{"formula": "a (110) superlattice of rutile TiO2 and HfO2", "case": "2 and 2 cation planes in turn, stress-free, space group P-1, the ideal rutile cell's axes a ≤ b, single domain at 0 K and fixed strain", "xc": "r2SCAN+rVV10 with PBEsol's Born charges and ε∞", "remark": "this method missed its lab check; undoped rutile TiO2 comes out much too soft", "lowest principal value of the static dielectric constant κ": 22.9, "middle eigenvalue of ε_static": 40.6, "maximum principal static relative permittivity": 79.6}
{"formula": "rutile-phase TiO2 containing 2 Nd in place of Ti and 1 vacant O site per 12 formula units", "case": "stress-free P1 phase, most stable arrangement tested, ideal rutile frame with a ≤ b, single-domain state at fixed strain and 0 K", "xc": "GGA-PBEsol", "remark": "the same calculation in r2SCAN+rVV10 missed its lab check; the rutile cell is partly reconstructed; the rutile cell can't hold a distortion that may lower it; the cell is polar, so this may be a frozen ferroelectric's response; undoped rutile TiO2 comes out much too soft", "lowest principal value of the static dielectric constant κ": 35.7, "middle eigenvalue of ε_static": 52.8, "maximum principal static relative permittivity": 57.5}
{"formula": "(La, Al) co-substituted perovskite SrTiO3 (1 La on Sr sites and 1 Al on Ti sites per 4 formula units)", "case": "(110) film, 0% biaxial misfit strain, most stable of the configurations tested, P1 phase, pseudocubic frame with a ≤ b, mechanically clamped single domain at 0 K", "xc": "DFT-LDA", "remark": "the same calculation in r2SCAN+rVV10 missed its lab check; for one orientation of the dopants; the cell is polar, so this may be a frozen ferroelectric's response; omits the quantum motion that keeps real SrTiO3 non-polar", "lowest principal value of the static dielectric constant κ": 48.2, "middle eigenvalue of ε_static": 79.0, "maximum principal static relative permittivity": 131}
{"formula": "perovskite SrTiO3 with 1 Zr for Ti in 4 formula units", "case": "(110) film at -2% biaxial strain, space group P1, pseudocubic axes a ≤ b, single domain at 0 K and fixed strain", "xc": "DFT-LDA", "remark": "the same calculation in r2SCAN+rVV10 missed its lab check; for one orientation of the dopants; the cell is polar, so this may be a frozen ferroelectric's response; omits the quantum motion that keeps real SrTiO3 non-polar", "lowest principal value of the static dielectric constant κ": 90.8, "middle eigenvalue of ε_static": 125, "maximum principal static relative permittivity": 229}
{"formula": "rutile-phase TiO2 containing 2 Al in place of Ti and 1 vacant O site per 8 formula units", "case": "film orientation: (001), biaxial strain: +2%, space group: Cm, configuration: lowest in energy found, axes: ideal rutile with a ≤ b, conditions: single domain, 0 K, fixed strain", "xc": "r2SCAN+rVV10 with PBEsol's Born charges and ε∞", "remark": "this method missed its lab check; undoped rutile TiO2 comes out much too soft", "lowest principal value of the static dielectric constant κ": 23.9, "middle eigenvalue of ε_static": 32.4, "maximum principal static relative permittivity": 74.6}
{"formula": "Nd-doped, O-deficient anatase TiO2 (2 Nd_Ti + 1 V_O in 16 f.u.)", "case": "most stable configuration found, cell and ions fully relaxed, P1 symmetry, ideal anatase axes (a ≤ b), single-domain response at fixed strain, T = 0 K", "xc": "GGA-PBEsol", "remark": "the same calculation in r2SCAN+rVV10 missed its lab check; functionals disagree over twofold along one direction; the cell is polar, so this may be a frozen ferroelectric's response", "lowest principal value of the static dielectric constant κ": 23.3, "middle eigenvalue of ε_static": 35.9, "maximum principal static relative permittivity": 51.6}
{"formula": "rutile-phase TiO2 containing 2 Lu in place of Ti and 1 vacant O site per 16 formula units", "case": "stress-free P1 phase, most stable arrangement tested, ideal rutile frame with a ≤ b, single-domain state at fixed strain and 0 K", "xc": "GGA-PBEsol", "remark": "the same calculation in r2SCAN+rVV10 missed its lab check; the rutile cell can't hold a distortion that may lower it; the cell is polar, so this may be a frozen ferroelectric's response; undoped rutile TiO2 comes out much too soft", "lowest principal value of the static dielectric constant κ": 33.9, "middle eigenvalue of ε_static": 94.3, "maximum principal static relative permittivity": 203}
{"formula": "W/N co-substituted anatase TiO2 with 1 W on the Ti sublattice and 2 N on the O sublattice per 8 f.u.", "case": "lowest-energy ordering found, stress-free Cm structure, ideal anatase setting with a ≤ b, clamped single-domain response at 0 K", "xc": "r2SCAN+rVV10 with PBEsol's Born charges and ε∞", "remark": "this method missed its lab check", "lowest principal value of the static dielectric constant κ": 26.4, "middle eigenvalue of ε_static": 50.8, "maximum principal static relative permittivity": 57.6}
{"formula": "rutile TiO2 with 1 Si for Ti in 8 formula units", "case": "(110) film at 0% biaxial strain, space group C2/m, the ideal rutile cell's axes a ≤ b, single domain at 0 K and fixed strain", "xc": "DFT-LDA", "remark": "the same calculation in r2SCAN+rVV10 missed its lab check; for one orientation of the dopants; undoped rutile TiO2 comes out much too soft", "lowest principal value of the static dielectric constant κ": 77.3, "middle eigenvalue of ε_static": 83.6, "maximum principal static relative permittivity": 123}
{"formula": "Sr4Ti3O10:La,Al (RP structure, 2 La_Sr and 2 Al_Ti per 2 f.u.)", "case": "lowest arrangement found, stress-free, space group P1, the ideal Ruddlesden-Popper cell's axes a ≤ b, single domain at 0 K and fixed strain", "xc": "DFT-LDA", "remark": "the same calculation in r2SCAN+rVV10 missed its lab check; functionals disagree on whether it's polar; the cell is polar, so this may be a frozen ferroelectric's response; its symmetry isn't settled", "lowest principal value of the static dielectric constant κ": 23.4, "middle eigenvalue of ε_static": 48.4, "maximum principal static relative permittivity": 48.9}
{"formula": "rutile TiO2 with 1 Sn for Ti in 8 formula units", "case": "(101) film clamped to the lattice of IrO2, space group P-1, the ideal rutile cell's axes, single domain at 0 K and fixed strain", "xc": "r2SCAN+rVV10 with PBEsol's Born charges and ε∞", "remark": "this method missed its lab check; a very soft mode makes the permittivity uncertain normal to the film; for one orientation of the dopants; undoped rutile TiO2 comes out much too soft", "lowest principal value of the static dielectric constant κ": 153, "middle eigenvalue of ε_static": 182, "maximum principal static relative permittivity": 2040}
{"formula": "perovskite SrTiO3 supercell of 4 formula units with 1 Ti replaced by Y and another 1 by Ta", "case": "lowest-energy configuration found, zero stress, space group P1, pseudocubic axes a ≤ b ≤ c, single-domain response at 0 K and constant strain", "xc": "r2SCAN+rVV10 with PBEsol's Born charges and ε∞", "remark": "this method missed its lab check; the cell is polar, so this may be a frozen ferroelectric's response; omits the quantum motion that keeps real SrTiO3 non-polar", "lowest principal value of the static dielectric constant κ": 28.7, "middle eigenvalue of ε_static": 36.4, "maximum principal static relative permittivity": 86.1}
{"formula": "a (100) superlattice of rutile TiO2 and SiO2", "case": "1 and 3 cation planes in turn, stress-free, space group P2/m, the ideal rutile cell's axes, single domain at 0 K and fixed strain", "xc": "DFT-LDA", "remark": "the same calculation in r2SCAN+rVV10 missed its lab check; undoped rutile TiO2 comes out much too soft", "lowest principal value of the static dielectric constant κ": 14.8, "middle eigenvalue of ε_static": 17.2, "maximum principal static relative permittivity": 95.1}
{"formula": "(La, Ta) co-doped rutile TiO2 with 1 La and 1 Ta on Ti sites in 8 formula units", "case": "stress-free P1 phase, most stable arrangement tested, ideal rutile frame with a ≤ b, single-domain state at fixed strain and 0 K", "xc": "DFT-LDA", "remark": "the same calculation in r2SCAN+rVV10 missed its lab check; the rutile cell is partly reconstructed; the cell is polar, so this may be a frozen ferroelectric's response; undoped rutile TiO2 comes out much too soft", "lowest principal value of the static dielectric constant κ": 16.6, "middle eigenvalue of ε_static": 45.1, "maximum principal static relative permittivity": 49.6}
{"formula": "rutile TiO2", "case": "(110) film at -2% biaxial strain, space group Imma, the ideal rutile cell's axes a ≤ b, single domain at 0 K and fixed strain", "xc": "GGA-PBEsol", "remark": "the same calculation in r2SCAN+rVV10 missed its lab check; undoped rutile TiO2 comes out much too soft", "lowest principal value of the static dielectric constant κ": 64.2, "middle eigenvalue of ε_static": 102, "maximum principal static relative permittivity": 163}
{"formula": "periodic (110) heterostructure of rutile-structured TiO2 and SiO2", "case": "2 and 2 cation planes in turn, stress-free, space group Pmma, the ideal rutile cell's axes a ≤ b, single domain at 0 K and fixed strain", "xc": "r2SCAN+rVV10 with PBEsol's Born charges and ε∞", "remark": "this method missed its lab check; functionals disagree on whether it's polar; undoped rutile TiO2 comes out much too soft", "lowest principal value of the static dielectric constant κ": 23.4, "middle eigenvalue of ε_static": 47.4, "maximum principal static relative permittivity": 404}
{"formula": "a (110) superlattice of perovskite SrTiO3 and BaTiO3", "case": "3 and 1 cation planes in turn, stress-free, space group Pm, pseudocubic axes a ≤ b, single domain at 0 K and fixed strain", "xc": "DFT-LDA", "remark": "the same calculation in r2SCAN+rVV10 missed its lab check; a very soft mode makes the permittivity uncertain normal to the layers; functionals disagree over twofold along one direction; functionals disagree on how polar it is; the cell is polar, so this may be a frozen ferroelectric's response; omits the quantum motion that keeps real SrTiO3 non-polar", "lowest principal value of the static dielectric constant κ": 458, "middle eigenvalue of ε_static": 1120, "maximum principal static relative permittivity": 1840}
{"formula": "perovskite SrTiO3:Hf (4 Hf_Ti per 8 f.u.)", "case": "one quasi-random cell, stress-free, space group Cc, pseudocubic axes a ≤ b ≤ c, single domain at 0 K and fixed strain", "xc": "r2SCAN+rVV10 with PBEsol's Born charges and ε∞", "remark": "this method missed its lab check; a very soft mode makes the permittivity uncertain along one axis; the cell is polar, so this may be a frozen ferroelectric's response; omits the quantum motion that keeps real SrTiO3 non-polar", "lowest principal value of the static dielectric constant κ": 41.7, "middle eigenvalue of ε_static": 59.0, "maximum principal static relative permittivity": 79.6}
{"formula": "perovskite superlattice with SrTiO3 and BaTiO3 layered parallel to the (111) plane", "case": "1/1 cation-layer stacking, stress-free R3m structure, apc ≤ bpc ≤ cpc, monodomain, fixed strain, T = 0 K", "xc": "GGA-PBEsol", "remark": "the same calculation in r2SCAN+rVV10 missed its lab check; functionals disagree over twofold along one direction; the cell is polar, so this may be a frozen ferroelectric's response; omits the quantum motion that keeps real SrTiO3 non-polar", "lowest principal value of the static dielectric constant κ": 63.3, "middle eigenvalue of ε_static": 136, "maximum principal static relative permittivity": 136}
{"formula": "rutile TiO2 with 1 Ti replaced by Pb and 2 O by F in a supercell of 8 formula units", "case": "lowest-energy config. found, zero-stress cell, s.g. Imm2, ideal-rutile axes a ≤ b, monodomain, const. strain, 0 K", "xc": "GGA-PBEsol", "remark": "the same calculation in r2SCAN+rVV10 missed its lab check; undoped rutile TiO2 comes out much too soft", "lowest principal value of the static dielectric constant κ": 15.0, "middle eigenvalue of ε_static": 36.3, "maximum principal static relative permittivity": 57.9}
{"formula": "Ca2ZrO4 member of the Ruddlesden-Popper homologous series", "case": "(001) film at -2% biaxial strain, space group Pbca, the ideal Ruddlesden-Popper cell's axes a ≤ b, single domain at 0 K and fixed strain", "xc": "GGA-PBEsol", "remark": "not checked against measurements", "lowest principal value of the static dielectric constant κ": 16.7, "middle eigenvalue of ε_static": 23.0, "maximum principal static relative permittivity": 25.2}
{"formula": "periodic (110) heterostructure of rutile-structured TiO2 and SnO2", "case": "1 and 1 cation planes in turn, stress-free, space group Pm, the ideal rutile cell's axes a ≤ b, single domain at 0 K and fixed strain", "xc": "r2SCAN+rVV10 with PBEsol's Born charges and ε∞", "remark": "this method missed its lab check; the cell is polar, so this may be a frozen ferroelectric's response; undoped rutile TiO2 comes out much too soft", "lowest principal value of the static dielectric constant κ": 20.0, "middle eigenvalue of ε_static": 22.8, "maximum principal static relative permittivity": 109}
{"formula": "perovskite SrTiO3 with 1 Ba for Sr in 4 formula units", "case": "stress-free, space group Pm, pseudocubic axes a ≤ b ≤ c, single domain at 0 K and fixed strain", "xc": "r2SCAN+rVV10 with PBEsol's Born charges and ε∞", "remark": "this method missed its lab check; a lower form of the perovskite cell exists; functionals disagree over twofold along one direction; the cell is polar, so this may be a frozen ferroelectric's response; omits the quantum motion that keeps real SrTiO3 non-polar", "lowest principal value of the static dielectric constant κ": 103, "middle eigenvalue of ε_static": 200, "maximum principal static relative permittivity": 482}
{"formula": "a (110) superlattice of perovskite SrTiO3 and LaAlO3", "case": "1 and 1 cation planes in turn, stress-free, space group Pmma, pseudocubic axes a ≤ b, single domain at 0 K and fixed strain", "xc": "GGA-PBEsol", "remark": "the same calculation in r2SCAN+rVV10 missed its lab check; its symmetry isn't settled; omits the quantum motion that keeps real SrTiO3 non-polar", "lowest principal value of the static dielectric constant κ": 25.3, "middle eigenvalue of ε_static": 51.9, "maximum principal static relative permittivity": 55.9}
{"formula": "perovskite SrTiO3:Mg (1 Mg_Sr per 8 f.u.)", "case": "stress-free, space group Amm2, pseudocubic axes a ≤ b ≤ c, single domain at 0 K and fixed strain", "xc": "DFT-LDA", "remark": "the same calculation in r2SCAN+rVV10 missed its lab check; the cell is polar, so this may be a frozen ferroelectric's response; omits the quantum motion that keeps real SrTiO3 non-polar", "lowest principal value of the static dielectric constant κ": 42.2, "middle eigenvalue of ε_static": 66.9, "maximum principal static relative permittivity": 134}
{"formula": "perovskite-structured CaTiO3", "case": "(110) film clamped to the lattice of SrRuO3, space group Pna21, pseudocubic axes a ≤ b, single domain at 0 K and fixed strain", "xc": "DFT-LDA", "remark": "the same calculation in r2SCAN+rVV10 missed its lab check; the cell is polar, so this may be a frozen ferroelectric's response; r2SCAN+rVV10 overestimates undoped CaTiO3's permittivity", "lowest principal value of the static dielectric constant κ": 71.4, "middle eigenvalue of ε_static": 139, "maximum principal static relative permittivity": 148}
{"formula": "TiO2:Sn (rutile, 1 Sn_Ti in 8 f.u.)", "case": "monodomain epitaxial (110) film, misfit strain 0%, C2/m symmetry, a ≤ b in the ideal rutile setting, at 0 K and constant strain", "xc": "r2SCAN+rVV10 with PBEsol's Born charges and ε∞", "remark": "this method missed its lab check; undoped rutile TiO2 comes out much too soft", "lowest principal value of the static dielectric constant κ": 178, "middle eigenvalue of ε_static": 224, "maximum principal static relative permittivity": 378}
{"formula": "perovskite superlattice with SrTiO3 and CaTiO3 layered parallel to the (111) plane", "case": "3 and 1 cation planes in turn, stress-free, space group P1, pseudocubic axes a ≤ b ≤ c, single domain at 0 K and fixed strain", "xc": "DFT-LDA", "remark": "the same calculation in r2SCAN+rVV10 missed its lab check; functionals disagree over twofold along one direction; functionals disagree on how polar it is; the cell is polar, so this may be a frozen ferroelectric's response; its symmetry isn't settled; omits the quantum motion that keeps real SrTiO3 non-polar", "lowest principal value of the static dielectric constant κ": 129, "middle eigenvalue of ε_static": 202, "maximum principal static relative permittivity": 347}
{"formula": "(Sr, Ta) co-doped rutile TiO2 with 1 Sr and 2 Ta on Ti sites in 8 formula units", "case": "lowest-energy ordering found, stress-free Cm structure, ideal rutile setting with a ≤ b, clamped single-domain response at 0 K", "xc": "r2SCAN+rVV10 with PBEsol's Born charges and ε∞", "remark": "this method missed its lab check; the cell is polar, so this may be a frozen ferroelectric's response; undoped rutile TiO2 comes out much too soft", "lowest principal value of the static dielectric constant κ": 15.1, "middle eigenvalue of ε_static": 40.8, "maximum principal static relative permittivity": 60.7}
{"formula": "In/Cl co-substituted anatase TiO2 with 1 In on the Ti sublattice and 1 Cl on the O sublattice per 8 f.u.", "case": "lowest-energy ordering found, stress-free Cm structure, ideal anatase setting with a ≤ b, clamped single-domain response at 0 K", "xc": "GGA-PBEsol", "remark": "the same calculation in r2SCAN+rVV10 missed its lab check; functionals give different forms of the anatase cell; a very soft mode makes the permittivity uncertain along one axis; functionals disagree on how polar it is; its symmetry isn't settled", "lowest principal value of the static dielectric constant κ": 16.6, "middle eigenvalue of ε_static": 19.3, "maximum principal static relative permittivity": 35.4}
{"formula": "TiO2 (anatase, 8 f.u.) with Ti partially replaced by 1 Ca and 2 Ta", "case": "most stable configuration found, cell and ions fully relaxed, P1 symmetry, ideal anatase axes (a ≤ b), single-domain response at fixed strain, T = 0 K", "xc": "DFT-LDA", "remark": "the same calculation in r2SCAN+rVV10 missed its lab check; the cell is polar, so this may be a frozen ferroelectric's response", "lowest principal value of the static dielectric constant κ": 20.3, "middle eigenvalue of ε_static": 39.2, "maximum principal static relative permittivity": 72.4}
{"formula": "perovskite-structured KNbO3", "case": "film with -1% equibiaxial strain in the (001) plane, P4mm symmetry, axes apc ≤ bpc, monodomain, cell fully clamped, 0 K", "xc": "DFT-LDA", "remark": "the same calculation in r2SCAN+rVV10 missed its lab check; functionals give different space groups; the cell is polar, so this may be a frozen ferroelectric's response", "lowest principal value of the static dielectric constant κ": 26.1, "middle eigenvalue of ε_static": 1340, "maximum principal static relative permittivity": 1340}